According to MVS, Mo2As2P (Amm2) has a density of electronic states g(E) within roughly 0.4 eV on either side of the Fermi level of 0.244 states/eV per atom.